{"compound": "yttrium niobium sulfide (Y2NbS5)", "space_group": "C2/c", "method": "r2SCAN+rVV10", "largest atomic moment [μB]": 0.49, "magnetisation [T]": 0.00, "lead of parallel spins over the best other order [meV per magnetic atom]": -6}
{"compound": "Li8Mn3Ge4O15", "space_group": "Cm", "method": "r2SCAN+U", "largest atomic moment [μB]": 3.90, "magnetisation [T]": 0.00, "lead of parallel spins over the best other order [meV per magnetic atom]": -161}
{"compound": "Ni2Cr2Se5", "space_group": "I4/mmm", "method": "r2SCAN+rVV10", "largest atomic moment [μB]": 2.98, "magnetisation [T]": 0.28, "size of the spin polarisation at Fermi level [%]": 39, "lead of parallel spins over the best other order [meV per magnetic atom]": -5}
{"compound": "cobalt hafnium oxide (CoHfO3)", "space_group": "P63mc", "method": "r2SCAN+U", "remark": "the magnetic order is undecided", "largest atomic moment [μB]": 2.52, "magnetisation [T]": 0.00}